Calculated properties

When Ru(0001) slab with adsorbed atomic Zn is calculated with detailed balance with unit sticking on r2SCAN+rVV10//rev-vdW-DF2 (remark: the same calculation in rev-vdW-DF2 missed its lab check on binding energies), the log10 of the thermal desorption rate constant k_des in s⁻¹ at 200 °C is -7.8, the log10 of the thermal desorption rate constant k_des in s⁻¹ at 300 °C is -4.1 and the log10 of the thermal desorption rate constant k_des in s⁻¹ at 400 °C is -1.4.

We ran HSE06 on r2SCAN+rVV10 geometries on layered hexagonal Al₀.₇₅Sc₀.₂₅N doped with 8.33 cat% Ga, held flat (stress-free, Al₃₂Sc₁₂Ga₄N₄₈ SQS supercell, one configuration) (remark: not checked against measurements) and found that its valence-band-edge shift from the wurtzite phase, referenced to the anions is 1.28 eV and its lowest unoccupied level relative to that of the wurtzite phase, aligned at the anions is -0.40 eV.

When trisilylamine adsorbed on bare θ-TaN(0001), ending in Ta (1.12 intact molecules per nm²) is calculated with rev-vdW-DF2 (remark: the surface is metastable, as it has a lower form; at best metastable, as a reacted form is lower in r2SCAN+rVV10), the shortest bond from adsorbate N to surface Ta is 2.22 angstrom.

When cyclo[CH(CH₂CH₃)CH₂CH₂CH₂CH₂CH₂]_ads → cyclo[C(CH₂CH₃)CH₂CH₂CH₂CH₂CH₂]_ads + H_ads at the molybdenum (111) surface is calculated with harmonic transition-state theory on r2SCAN+rVV10//rev-vdW-DF2 (remark: the same calculation in rev-vdW-DF2 missed its lab check on barriers), the base-10 logarithm of the forward reaction rate constant in s⁻¹ at 200 °C is 8.0, the base-10 logarithm of the forward reaction rate constant in s⁻¹ at 300 °C is 8.8, the base-10 logarithm of the forward reaction rate constant in s⁻¹ at 400 °C is 9.3, the log10 of the site-normalized backward rate constant in s⁻¹ at unit coverages, 300 °C is 6.9 and the log10 γ at 300 °C, γ = reaction probability per gas-surface collision is -0.2.

When O3 adsorbed on bare bixbyite In2O3(111) (coverage 0.56 per nm², intact) is calculated with rev-vdW-DF2//r2SCAN+rVV10 (remark: its spin isn't that in which it was relaxed; at best metastable, as a reacted form is lower in r2SCAN+rVV10), the electronic adsorption energy ΔE_ads, exothermic negative is -0.63 eV.

When Ir self-diffusion along the Σ5 (310)[001] symmetric tilt boundary in fcc Ir is calculated with DFT-PBEsol (remark: the same calculation in r2SCAN missed its lab check), the vacancy migration barrier along [001] (Ir vacancy) is 1.40 eV, the vacancy migration barrier along [1-30] (Ir vacancy) is 1.50 eV, the self-interstitial migration barrier along [001] (Ir) is 0.46 eV and the self-interstitial migration barrier along [1-30] (Ir) is 0.38 eV.

When an In atom (bonded to 5 O and 1 H; to 6 O without the defect; 2.27 Å from the defect) at an O vacancy holding one H (charge +1; as H on metal; the missing O was bonded to 3 In and 1 Ga; nearest metals Ga at 2.1 Å, In at 2.2 Å, In at 2.3 Å, In at 2.6 Å and Zn at 3.6 Å) in amorphous In-Ga-Zn-O (In:Ga:Zn = 3:2:1) is calculated with DFT-r2SCAN (remark: such values missed their lab check, which had only other elements; a learned potential made the glass), the ¹¹⁵In quadrupolar coupling constant C_Q is 216 MHz and the ηQ is 0.71.

We ran optB88-vdW//rev-vdW-DF2 on SiH₃ transfer from adsorbed cyclo[CH(SiH₃)CHCHCHCH] to the Si-terminated IrSi(011) surface (indexed with b < a < c) to leave adsorbed Cp (remark: the same calculation in rev-vdW-DF2 missed its lab check; a much lower path may exist; it probably has a faster way to split) and found that its forward barrier Ea,fwd, referenced to the adsorbed reactant is 2.21 eV and its ETS relative to the gas-phase reactant is 0.64 eV.

When the reaction O-H* + Ru(EtCp)2 → O-Ru(EtCp)* + EtCpH (Ru(EtCp)2 = bis(ethylcyclopentadienyl)ruthenium) at a full inhibitor layer of 1,3-dimethylimidazol-2-ylidene (bound by IMe + H* → C5H9N2*; 0.7 per nm²) on amorphous SiO₂ with 4.1×10¹⁴ OH/cm² (1.45 nm² slab cell, gas phase at 10 Pa) is calculated with transition-state theory on HSE06-D3(BJ)//r2SCAN+rVV10 (remark: not checked against measurements; one patch of a glass that a learned potential made; the slab has a lower form; with estimated vibrations), the Arrhenius Ea of the reaction from the adsorbed state at 250 °C is 2.24 eV, the lg(k/s⁻¹) for the reaction starting from the adsorbed state, 250 °C is -10.5, the log10 of the reverse rate constant in s⁻¹ at 250 °C is 5.2, the EA (Arrhenius) for volatile product desorption at 250 °C is 1.57 eV, the log10 of the desorption rate constant of the gaseous product in s⁻¹ at 250 °C is 2.6 and the log10 of the forward rate per site in s⁻¹ at 250 °C, ignoring the reverse reaction is -14.7.

When the gas-phase reaction GeEt4 + H2S → GeEt3(SH) + C2H6 is calculated with transition-state theory on ωB97M-V//PBE0-D3(BJ) (remark: not checked against measurements; the barrier from the reactants' complex may be much higher), the decadic logarithm of the rate per molecule (s⁻¹) at T = 200 °C with 100 Pa of the co-reactant is -18.7, the decadic logarithm of the rate per molecule (s⁻¹) at T = 300 °C with 100 Pa of the co-reactant is -14.9 and the decadic logarithm of the rate per molecule (s⁻¹) at T = 400 °C with 100 Pa of the co-reactant is -12.2.

We ran rev-vdW-DF2 on the reaction Nb(Cp)* → Nb* + (Cp)* on Si-terminated NbSi2(10-12) (remark: this method puts whole depositions too far uphill; the surface itself rearranges) and found that its reaction energy for separately adsorbed reactants and products is 2.12 eV.

When polar orthorhombic HfO₂ containing Si on 6.25% of the cation sites in a planar arrangement, adjacent cation planes normal to the b axis being filled in turn (stress-free Hf₃₀Si₂O₆₄ supercell, uniform ferroelectric switching through the tetragonal phase) is calculated with DFT-PBEsol (remark: not checked against measurements), the transition-state energy for polarization switching, relative to the initial polar state is 6.4 meV per formula unit, the end-point energy difference of the switching path (final minus initial) at fixed dopant arrangement is 0.6 meV per formula unit and the switched charge density along c divided by two (Ps) is 43.1 μC/cm².